Calculated properties

Fe3Co (P4/mmm), dilute Ti solute
functional: r²SCAN
dissolution energy of titanium: -0.34 eV
titanium solution energy E<sub>sol</sub> at saturation: 0.27 eV
change in crystal volume on incorporating a single titanium impurity: 3.3 Å^3

epsilon-Hf<sub>3</sub>N<sub>2</sub>, dilute Ti impurity
functional: r²SCAN
dissolution energy of titanium: -0.25 eV
titanium solution energy E<sub>sol</sub> at saturation: 0.29 eV
change in crystal volume on incorporating a single titanium impurity: -4.0 Å^3

Fe<sub>5</sub>Co<sub>4</sub> (I4/mmm), dilute Ti impurity
functional: r²SCAN
dissolution energy of titanium: -0.30 eV
titanium solution energy E<sub>sol</sub> at saturation: 0.19 eV
change in crystal volume on incorporating a single titanium impurity: 4.1 Å^3